TiN(100) (clean surface), reaction [C5HF6O2]* + Mo(CO)6 → [C5HF6O2]Mo(CO)5* + CO at a full inhibitor layer of hexafluoroacetylacetone (enol) (bound by Hhfac → C5HO2F6* + ½ H2; 2.8 per nm²), A = 1.78 nm², P = 10 Pa / transition-state theory on r2SCAN+rVV10 (remark: not checked against measurements; from a constrained structure, not a true saddle; with estimated vibrations) / log10 of the probability of reaction per gas-surface collision at 250 °C -45.9
a-HfO2 with an OH site density of 6.7 sites/nm², reaction OH* + OctPO3H2 → C8H18O3P* + H2O (with further changes of bonds; OctPO3H2 = octylphosphonic acid), A = 2.39 nm², P = 10 Pa / transition-state theory on r2SCAN+rVV10 (remark: this method missed its lab check on sticking probabilities; a lower path may exist; no saddle was found; one patch of a glass that a learned potential made; with estimated vibrations) / log10 of the probability of reaction per gas-surface collision at 250 °C 0.0
W(110) (clean surface), reaction Mo(PhEt)2 → C16H19Mo* + H* (by C-H scission; Mo(PhEt)2 = bis(ethylbenzene)molybdenum) at a full inhibitor layer of butanethiol (bound by BuSH → C4H9S* + ½ H2; 6.1 per nm²), less one molecule per cell,, A = 1.48 nm², P = 10 Pa / transition-state theory on rev-vdW-DF2//r2SCAN+rVV10 (remark: not checked against measurements; a structure isn't fully relaxed; an unconfirmed saddle; the reference layer relaxed to a lower form; with estimated vibrations) / log10 of the probability of reaction per gas-surface collision at 250 °C -17.3
Si(100)-(2×1), with one OH and one H on each dimer, and every OH on the same side of the row, reaction O-H* + Hf(NEtMe)4 → O-Hf(NEtMe)3* + HNEtMe (Hf(NEtMe)4 = tetrakis(ethylmethylamido)hafnium), 1.18 nm² cell, gas at 10 Pa / transition-state theory on HSE06-D3(BJ)//r2SCAN+rVV10 (remark: r2SCAN+rVV10 missed its lab check on sticking probabilities; an upper limit; no saddle was found) / log10 of the probability of reaction per gas-surface collision at 250 °C 0.0
amorphous Si3N4 surface with 4.3 NH2 nm⁻² and 4.3 NH nm⁻², reaction N-H* + SiCl4 → N-SiCl3* + HCl, A = 1.16 nm², P = 10 Pa / transition-state theory on rev-vdW-DF2//r2SCAN+rVV10 (remark: this method missed its lab check on sticking probabilities; a lower path may exist; an adduct forms first, over the path's highest saddle; its edge-sharing tetrahedra may be unusually reactive; one patch of a glass that a learned potential made; the slab has a lower form) / log10 of the probability of reaction per gas-surface collision at 250 °C -3.2
amorphous MoO3 with an OH density of 4.1 nm⁻², as a model of native Mo oxide, reaction O-H* + MoO2Cl2 → O-MoO2Cl* + HCl at a full inhibitor layer of pyridine (bound by pyridine → C5H4N* + H*; 2.0 per nm²), less one molecule per cell,, A = 1.46 nm², P = 10 Pa / transition-state theory on rev-vdW-DF2//r2SCAN+rVV10 (remark: not checked against measurements; a lower path may exist; from a constrained structure, not a true saddle; one patch of a glass that a learned potential made; the constraint may raise the top; with estimated vibrations) / log10 of the probability of reaction per gas-surface collision at 400 °C -5.8
Mo(110) (clean surface), reaction MoF6 → MoF4* + F* + F* at a full inhibitor layer of bis(dimethylamino)dimethylsilane (bound by SiMe2(NMe2)2 → SiC6H17N2* + ½ H2; 2.0 per nm²), less one molecule per cell,, A = 1.54 nm², P = 10 Pa / transition-state theory on optB88-vdW//r2SCAN+rVV10 (remark: not checked against measurements; an upper limit; with estimated vibrations) / log10 of the probability of reaction per gas-surface collision at 400 °C 0.0
a-Al2O3 with an OH site density of 7.2 sites/nm², reaction [C7H5O2]* + MoCl5 → Cl* + [C7H5O2]MoCl4* at a full inhibitor layer of benzoic acid (bound by PhCOOH + OH* → C7H5O2* + H2O; 4.5 per nm²), A = 1.11 nm², P = 10 Pa / transition-state theory on HSE06-D3(BJ)//r2SCAN+rVV10 (remark: not checked against measurements; from a constrained structure, not a true saddle; one patch of a glass that a learned potential made; the slab has a lower form; with estimated vibrations) / log10 of the probability of reaction per gas-surface collision at 400 °C -33.2
amorphous RuO2 film on Ru(0001) bearing 3.8 OH/nm² (model of the native oxide on Ru), reaction [C4H9S]* + Ru(EtCp)2 → EtCp* + [C4H9S]Ru(EtCp) (Ru(EtCp)2 = bis(ethylcyclopentadienyl)ruthenium) at a full inhibitor layer of butanethiol (bound by BuSH + OH* → C4H9S* + H2O; 3.8 per nm²), A = 1.57 nm², P = 10 Pa / transition-state theory on r2SCAN+rVV10 (remark: not checked against measurements; no saddle was found; one patch of a glass that a learned potential made; the products lie above the transition state; with estimated vibrations) / log10 of the probability of reaction per gas-surface collision at 250 °C -32.2
bare Ru(0001), reaction [C2H3O2]* + Ru(cymene)(chd) → [C2H3O2]Ru(cymene)* + chd (Ru(cymene)(chd) = (1,3-cyclohexadiene)(p-cymene)ruthenium) at a full inhibitor layer of acetic acid (bound by AcOH → C2H3O2* + ½ H2; 7.6 per nm²), 1.57 nm² cell, gas at 10 Pa / transition-state theory on rev-vdW-DF2//r2SCAN+rVV10 (remark: not checked against measurements; from a constrained structure, not a true saddle; the constraint may raise the top; with estimated vibrations) / log10 of the probability of reaction per gas-surface collision at 250 °C -32.6
amorphous Ta2O5 with 4.7 OH per nm², carrying the product of Ru(PhEt)(Et-chd) → RuC8H12* + C8H10* (and then C8H10 leaves to the gas), reaction Ru(Et-chd)* + H2 → Ru(H2)* + Et-chd (with the co-reactant's H-H bond parted), 1.27 nm² cell, gas at 10 Pa / transition-state theory on optB88-vdW//r2SCAN+rVV10 (remark: not checked against measurements; a barrierless path may exist; a higher saddle may lie on the way; a lower path may exist; one patch of a glass that a learned potential made; the precursor's own reaction is doubtful; the slab has a lower form) / log10 of the probability of reaction per gas-surface collision at 250 °C -14.3
OH-functionalized 4H-SiC(0001) with one group on each top-layer Si atom, reaction Ru(PhEt)(Et-chd) → Ru(PhEt)* + Et-chd (with further changes of bonds; Ru(PhEt)(Et-chd) = (1-ethyl-1,4-cyclohexadiene)(ethylbenzene)ruthenium), A = 0.98 nm², P = 10 Pa / transition-state theory on rev-vdW-DF2//r2SCAN+rVV10 (remark: this method missed its lab check on sticking probabilities; a lower path may exist; from a constrained structure, not a true saddle; on the hexagonally stacked one of this polytype's two terraces; with estimated vibrations) / log10 of the probability of reaction per gas-surface collision at 250 °C -25.4